{"formula": "clean monoclinic HfO2(001) surface", "case": "etch step *HfCl + HCl(g) → *HfCl-Cl + H (on 1 O) (HCl splitting its H-Cl bond; once the site has reacted with 1 HCl), cell area 1.06 nm²", "xc": "HSE06-D3(BJ)//r2SCAN+rVV10", "remark": "not checked against measurements; other bonds change too; the surface is metastable, as it has a lower form", "E(lowest product found) − E(separated reactants) for the same dissociation (product bonding may differ from the equation) [eV]": -1.55}
{"formula": "GaN(0001), with three Cl for every four top Ga atoms", "case": "etch step *GaCl2 + HF(g) → *GaCl2-F + H (on 1 N) (HF splitting its H-F bond), cell area 1.05 nm²", "xc": "rev-vdW-DF2//r2SCAN+rVV10", "remark": "not checked against measurements; other bonds change too; the polar slab has an unscreened field", "E(lowest product found) − E(separated reactants) for the same dissociation (product bonding may differ from the equation) [eV]": 0.58}